Q: What does r2SCAN+rVV10 give for Ir incorporated on the Zn sublattice (Ir_Zn) in tetragonal ZnMgSe2 (No. 115) (ordered alloy)?
A: The distance from the Ir atom to its nearest neighbour, Se (charge +1) is 2.45 Å, the displacement of the Ir atom from the lattice site (charge +1) is 0.02 Å, the distance from the Ir atom to its nearest neighbour, Se (charge 0) is 2.51 Å, the displacement of the Ir atom from the lattice site (charge 0) is 0.00 Å, the distance from the Ir atom to its nearest neighbour, Se (charge -1) is 2.47 Å and the displacement of the Ir atom from the lattice site (charge -1) is 0.51 Å.

Q: What does DD-RSH-CAM give for Ir incorporated on the Cd sublattice (Ir_Cd) in cadmoselite (cadmium(II) selenide)?
A: The distance from the Ir atom to its nearest neighbour, Se (charge +2) is 2.37 Å, the displacement of the Ir atom from the lattice site (charge +2) is 0.10 Å, the distance from the Ir atom to its nearest neighbour, Se (charge +1) is 2.41 Å, the displacement of the Ir atom from the lattice site (charge +1) is 0.03 Å, the distance from the Ir atom to its nearest neighbour, Se (charge 0) is 2.51 Å and the displacement of the Ir atom from the lattice site (charge 0) is 0.02 Å.